When an As atom (bonded to 3 H, and to Si of the surface) of intact adsorbed AsH3 on bare β-Si3N4(0001) (coverage 0.67 per nm²) is calculated with PBEsol ΔSCF on r2SCAN+rVV10 geometries (remark: its lab check passed, but had no case like this; the surface is metastable, as it has a lower form; its calibration, in a metal, may not carry over; at best metastable, as a reacted form is lower), the As 3d5/2 binding energy (referenced to the vacuum level of the adsorbate-free surface, calibrated to one measured line) is 49.12 eV.

We ran HSE06 on r2SCAN geometries on an O atom (bonded to 1 In, 1 Ga and 1 Zn; 3.65 Å from the defect) at an O vacancy with one H 3.3 Å away (charge -1; as H on metal; the missing O was bonded to 2 Ga and 1 Zn; the metals nearest to the vacant site are In at 1.5 Å, Ga at 1.8 Å, Zn at 2.1 Å, In at 3.2 Å and Ga at 3.3 Å) in amorphous In-Ga-Zn oxide (In:Ga:Zn = 1:2:1) (remark: such values missed their lab check; a learned potential made the glass; metals trap two of the electrons, and in HSE06 such forms are almost never as stable as charge +1) and found that its nuclear quadrupole coupling constant C_Q of ¹⁷O is 5.68 MHz.

When gaseous SiCl3(acac) (name: (acetylacetonato)trichlorosilane) is calculated with G0W0@ωB97X-D3(BJ)//ωB97X-D3(BJ), the binding energy of the occupied level numbered 19 from the HOMO, degenerate sets counted once is 17.7 eV and the binding energy of the occupied level numbered 20 from the HOMO, degenerate sets counted once is 18.4 eV.

We ran rev-vdW-DF2//r2SCAN+rVV10 on the reaction O-H* + MoOCl4 → O-MoOCl3* + HCl (first ligand exchange) on hydroxylated α-Al2O3(0001), with 15.3 bridging OH per nm² (1.37 nm² cell) (remark: r2SCAN+rVV10 missed its lab check on barriers; a lower path may exist; the path ends above the lowest product, and the step's own rise may be far lower) and found that its maximum uphill energy along the full pathway through desorption, from any state to any later one is 0.85 eV.

When the reaction GeH3CH3(g) → GeH2CH3* + H* (dissociative adsorption) at the two atoms of one dimer (bare Ge and bare Ge) on hydrogen-passivated (2×1) reconstruction of the germanium (001) surface, outside the reaction site (surface supercell of 2.56 nm²) is calculated with r2SCAN+rVV10, the d(Ge–Ge) at the TS (bond formed) is 2.95 Å, the transition-state interatomic distance of the H–Ge bond made in the reaction is 1.65 Å, the TS bond length of the Ge–H bond that is cleaved is 1.87 Å and the lower bound on the imaginary vibrational wavenumber of the transition state is 245 cm^-1.

When the removal of one surface atom as NH3(g) on NH$_2$/H-terminated GaN(10$\bar{1}$0) (NH$_2$ on every top Ga, H on every top N) with 2.0 HCl nm⁻² adsorbed (cell area 0.99 nm²) is calculated with rev-vdW-DF2//r2SCAN+rVV10 (remark: not checked against measurements; an upper bound), the energy of removal at the most favourable site found, using surface ligands where any are needed is 0.99 eV.

When an O atom (neighbours Zn at 1.88 Å (which has 4 O), Zn at 1.94 Å (4 O), Zn at 1.97 Å (4 O), Zn at 1.99 Å (4 O)) in non-crystalline In-Zn oxide of metal composition In:Zn = 1:3 (quenched, defect-free, sample ID 6, 1 eV broadening applied, energy calibrant: measured ZnO peak) is calculated with LAK with a full core hole on r2SCAN geometries (remark: not checked against measurements; a learned potential made the glass), the oxygen K-edge photoabsorption cross section at peak 1 of 3 is 0.76 Mb, the O K-edge XAS peak cross-section (peak 2 of 3) is 1.17 Mb and the O K-edge NEXAFS cross section at the 3rd of 3 maxima is 0.39 Mb.

We ran optB88-vdW//rev-vdW-DF2 on the elementary step MoO$_2$Cl$_2$* → MoOCl$_2$* + O* on the Si termination of Mo$_3$Si(110) at 17.7 nm⁻² Mo precoverage (A = 1.35 nm²) (remark: the same calculation in rev-vdW-DF2 missed its lab check on clean surfaces' barriers; the barrier may be far too high, as the path may not begin at the reactant's lowest pose; the clean surface's value is doubtful) and found that its ΔE$_a$,app (covered − clean), with gas-phase reference states is -4.56 eV.

When a substitutional iron impurity at the gallium site paired with a hydrogen interstitial defect in beta-Ga$_2$O$_3$ (charge 0, spin 2, on the Ga site with 6 O at a mean 2.00 Å, about C1 symmetry, nucleus: O with 1 H at 0.99 Å, 2 Ga at 1.90 to 2.07 Å and 1 Fe at 2.30 Å, 2.3 Å from the atom with the most spin) is calculated with PBEsol on HSE06 geometries, the ¹⁷O Fermi contact term is -11.7 MHz, the axial component of the ¹⁷O hyperfine tensor, (A∥ − A$_{iso}$)/2 is -1.67 MHz, the ¹⁷O NQCC is 5.03 MHz and the net spin within the atom's Voronoi cell is 0.034 electrons.

When an In-vacancy defect near the interface of pseudomorphically strained In$_{0.5}$Ga$_{0.5}$As on InP(001) (d = 6.7 Å from interface 1 into InP, NN: 4 P) is calculated with DFT-HSE06 (remark: one site in one model; one charge is only metastable; the defect moves or rebonds away from this site; this method missed its lab check), the ε(+1/-3) − E$_{VBM}$, In$_{0.5}$Ga$_{0.5}$As is 0.61 eV, the trap depth below the In$_{0.5}$Ga$_{0.5}$As conduction band edge, +1/-3 transition is -0.10 eV, the ε(+1/-3) − E$_{VBM}$, InP is 1.07 eV and the trap depth below the InP conduction band edge, +1/-3 transition is 0.25 eV.

We ran LAK ΔSCF on r2SCAN geometries on an In atom (with a share of the trapped electrons; neighbours O at 2.19, 2.22, 2.23, 2.37 and 2.49 Å; nearest metal Zn at 2.61 Å; 3.01 Å from the defect) at interstitial H (charge -1; as a hydroxyl; nearest metals Ga at 2.2 Å, Ga at 2.7 Å, Ga at 2.7 Å, Ga at 2.8 Å and In at 3.0 Å) in amorphous In-Ga-Zn oxide (In:Ga:Zn = 1:4:1) (remark: not checked against measurements; a learned potential made the glass; metals trap two of the electrons, and in HSE06 such forms are almost never as stable as charge +1; includes a lasting rearrangement of the glass; without the cell's charged background, about 0.2 eV higher per unit of positive charge) and found that its core-electron binding energy shift ΔCEBE of In 3d from the In mean in the defect-free film is -0.85 eV.

When the reaction Mo(CH3NCH2)* → Mo* + CH3NCH2* on Mo/Si-terminated tetragonal MoSi2(110) is calculated with harmonic transition-state theory on RPBE//rev-vdW-DF2 (remark: the saddle has no imaginary mode on a rigid slab), the lg(k$_{fwd}$/s⁻¹) at 200 °C is 3.3, the lg(k$_{fwd}$/s⁻¹) at 300 °C is 4.8, the lg(k$_{fwd}$/s⁻¹) at 400 °C is 5.9 and the 300 °C reverse rate constant per site at unit coverages, log10(k/s⁻¹) is 6.8.

When a shorted capacitor of polar (Pca21) Hf0.5Zr0.5O2 (001) between O-ended RuO2(100) electrodes (8 cation planes thick, ordered alloy, rutile RuO2 strained to fit the film, abrupt single-domain model, polarization counted from cubic fluorite, with 1/2 O removed and 1/2 F added for each outermost cation at its top interface, polarized toward the top interface) is calculated with RPBE on r2SCAN+rVV10 geometries (remark: not checked against measurements; an electrode reconstructed), the out-of-plane E-field in the film (negative if depolarizing) is -7.1 MV/cm.

We ran rev-vdW-DF2 on CH$_3$CC adsorbed on CoSi$_2$(110) exposing both Co and Si atoms (remark: this method missed its lab check) and found that its reaction energy of formation from gaseous CH$_4$ and gaseous H$_2$ is 3.50 eV.

When the aqueous conversion of [Cd(C2H3O2)2(H2O)3] (distorted octahedral, singlet, ligand bound by 3 carboxyl O) to [Cd(C2H3O2)2(H2O)2] (octahedral, singlet, ligand bound by 4 carboxyl O) (balanced by liquid water; ligand, in any protonation state: acetate) is calculated with PBE0-D3(BJ)/SMD//B3LYP-D4 with no outer waters (remark: not checked against measurements), the ΔG⦵ at 25 °C is -3.6 kJ mol⁻¹.

When a 6-atom Ti cluster on monolayer MoTe2 (lowest form found, unreacted with the surface) is calculated with rev-vdW-DF2 (remark: the same calculation in r2SCAN+rVV10 missed its lab check; rests on an intact structure that is metastable against reacting with the surface), the ΔE of fission into supported clusters of size 4 and 2 is 3.47 eV.

When the first-order saddle point on the gas-phase ligand-exchange pathway from TaH$_3$(CH$_3$O)$_2$ + SiH$_4$ to TaH$_4$(CH$_3$O) + SiH$_3$OCH$_3$ (singlet pathway) is calculated with ωB97X-D3(BJ), the interatomic distance R(Ta-O) of the cleaving bond is 2.05 Å, the Mayer bond order (MBO) of the Ta–O bond being broken is 0.60, the interatomic distance R(Si-H) of the cleaving bond is 1.65 Å, the Mayer bond order (MBO) of the Si–H bond being broken is 0.55, the forming Ta–H bond length is 1.93 Å and the BO_Mayer(Ta–H) of the forming bond is 0.36.

When the homogeneous gas reaction in which GeH$_3$Cl and BH$_3$ swap ligands to yield GeH$_4$ and BH$_2$Cl is calculated with transition-state theory with Eckart tunneling on PW6B95-D3(BJ)//ωB97X-D3(BJ) (remark: not checked against measurements), the log10 k at 100 °C (high-pressure limit, k in cm³ molecule⁻¹ s⁻¹) is -17.4, the log10 k at 200 °C (high-pressure limit, k in cm³ molecule⁻¹ s⁻¹) is -16.4, the log10 k at 300 °C (high-pressure limit, k in cm³ molecule⁻¹ s⁻¹) is -15.7 and the log10 k at 400 °C (high-pressure limit, k in cm³ molecule⁻¹ s⁻¹) is -15.2.

We ran LAK on r2SCAN geometries on a Ga atom (bonded to 4 O; 3.88 Å from the defect) at an O vacancy (charge 0; the missing O was bonded to 1 In and 2 Ga; nearest metals Ga at 1.6 Å, In at 1.7 Å, Ga at 2.2 Å, Zn at 2.9 Å and In at 3.1 Å) in amorphous InGaZnO_x (In/Ga/Zn molar ratio 2/3/1) (remark: such values missed their lab check; a learned potential made the glass) and found that its NQCC C_Q for Ga-71 is -23.8 MHz.

We ran DFT-HSE06 on a P vacancy near the Al$_2$O$_3$/In-terminated InP(001) interface (4.9 Å into the InP from interface 2, the lower cation-terminated (001) face of InP against Al2O3, at a site bonded to 4 In) (remark: one site in one model; this method missed its lab check) and found that its ε(+3/+1) − E$_{VBM}$, InP is 0.30 eV, its trap depth below the InP conduction band edge, +3/+1 transition is 1.02 eV, its (+3/+1) charge transition level above the a-Al$_2$O$_3$ VBM is 1.57 eV, its thermodynamic transition level (+3/+1), energy below the conduction band minimum of amorphous Al$_2$O$_3$ is 3.87 eV, its ε(+1/-1) − E$_{VBM}$, InP is 1.05 eV and its trap depth below the InP conduction band edge, +1/-1 transition is 0.27 eV.

We ran HSE06 on r2SCAN geometries on an In atom (bonded to 5 O; to 6 O without the defect; 2.60 Å from the defect) at an O vacancy holding one H (charge +1; as H on metal; the missing O was bonded to 3 In; nearest metals In at 2.2 Å, In at 2.5 Å, In at 2.6 Å, In at 2.8 Å and Ga at 3.0 Å) in amorphous In-Ga oxide (In:Ga = 3:1) (remark: such values missed their lab check, which had only other elements; a learned potential made the glass) and found that its C_Q(¹¹⁵In) is 277 MHz.

When InAlP$_2$:Se (space group P-4m2) with Se substituting 3.12% of P, [Se_P] = 6.8×10²⁰ cm⁻³ (non-SOC calculation, ordered alloy host at its undoped r2SCAN lattice constants, periodic neutral impurity array) is calculated with LAK on r2SCAN geometries (remark: the same calculation in HSE06 missed its lab check), the c-axis optical effective mass of the undoped host at the same electron density in the rigid-band approximation is 0.363 mₑ and the optical effective mass perpendicular to the c axis (undoped host, rigid bands, same electron concentration) is 0.534 mₑ.

When cadmium diffusion via vacancies in trigonal Ta$_2$C [P$\bar{3}$m1] (at a Ta lattice site with a paired Ta vacancy, rich limits bounded by the pure elements or by spontaneously forming vacancies, no competing compounds included) is calculated with PBEsol on r2SCAN geometries (remark: the same calculation in r2SCAN missed its lab check; diffusion in real samples may be far faster), the E$_a$ for diffusion, equilibrium c$_v$, Ta-rich is 8.50 eV and the E$_a$ for diffusion, equilibrium c$_v$, C-rich is 7.50 eV.

When a Ge monomer on bare TaC(100) is calculated with transition-state theory on r2SCAN+rVV10 (remark: this method missed its lab check on barriers), the adatom hop rate per path along the easy diffusion direction at 25 °C is 360 s⁻¹, the adatom hop rate per path along the easy diffusion direction at 100 °C is 31000 s⁻¹, the adatom hop rate per path along the easy diffusion direction at 250 °C is 4.8e+06 s⁻¹ and the adatom hop rate per path along the easy diffusion direction at 400 °C is 7.9e+07 s⁻¹.